According to r²SCAN, an H on metal at an O vacancy holding one H (charge +1) in amorphous InGaZnO4 (cooled at 270 K/ps) (remark: such values missed their lab check, which had only other elements; a learned potential made the glass; some sites include a lasting rearrangement of the glass) has an arithmetic mean of the ²H C_Q magnitudes at 24 sites of 0.061 MHz, a lowest absolute value of C_Q(²H) across 24 sites of 0.030 MHz, a largest absolute ²H quadrupole coupling constant C_Q among 24 sites of 0.089 MHz, a SD (1σ) of abs(C_Q) for ²H over 24 sites of 0.015 MHz, a size of the quadrupole coupling C_Q of ²H (mean over the 4 sites where it's bonded to 1 Ga) of 0.076 MHz and a size of the quadrupole coupling C_Q of ²H (mean over the 4 sites where it's bonded to 1 Ga and 1 Zn) of 0.069 MHz.